DFT results

With r²SCAN, we obtain for CuHAsO4 in Pc, #7 a crystallographic density Dx of 4.11 g cm⁻³, a decomposition energy ΔEd (compound minus competing phases) of 45 meV/atom and an energy of cohesion of 3.98 eV per atom.

With r²SCAN, we obtain for Li5Mg3MoO8F in R3, #146 a volume per atom of 9.0 Å^3/atom.